{"formula": "GdAgHg6Cd4Te4Se8", "sg": "P1", "case": "(110) surface", "xc": "r²SCAN+rVV10", "surface formation energy [J m-2]": 0.30}
{"formula": "Nd₄TeSe₅", "sg": "No. 82", "xc": "HSE06", "remark": "4f levels left out", "calculated E_gap [eV]": 1.68}
{"formula": "spinel CdCr₂O₄", "sg": "No. 227", "xc": "r2SCAN", "largest local moment [μ_B]": 2.45, "magnetisation μ_0M [T]": 0.00, "E(lowest non-FM order) − E(FM) [meV per magnetic atom]": -2}
{"formula": "InGaBi2", "sg": "I-42d", "xc": "r²SCAN+rVV10", "ρ_calc [g/cc]": 7.23, "E_hull (compound itself excluded from the hull) [meV per atom]": 6, "atomization energy per atom [eV/atom]": 2.69, "DOS(E_F) [per eV per atom]": 0.04}
{"formula": "SiO₂", "sg": "No. 152", "case": "(101̄1)-oriented surface", "xc": "r²SCAN+rVV10", "ionization energy [eV]": 8.35, "measured": "SiO2 (amorphous): ionisation energy = 9.4 eV"}
{"formula": "Ca4Sn3Te7", "sg": "I4/mmm", "case": "interstitial H", "xc": "r²SCAN+rVV10, against HSE06's band edges", "deepest defect transition level, from the nearer of the VBM and CBM [eV]": 0.21, "donor depth below E_c [eV]": 0.53, "acceptor level above the VBM [eV]": 0.21, "ΔE_form(H_i, q = +1) at the VBM [eV]": 1.64}
{"formula": "Pr2Ni2Br", "sg": "P63/mmc", "xc": "r²SCAN+rVV10", "V/N [A^3/atom]": 23.3}
{"formula": "Li₂HfO₃", "sg": "No. 71", "xc": "r2SCAN", "formation energy from the elements [eV/atom]": -3.00, "measured": "Li2HfO3 (monoclinic, C2/c): formation enthalpy = -1774 kJ/mol (298 K)"}